Simulation summary

When Mg₄CuIn (C2/c, monoclinic) is calculated with PBEsol (remark: without LO-TO splitting), the ω_max(Γ) is 283 cm^-1.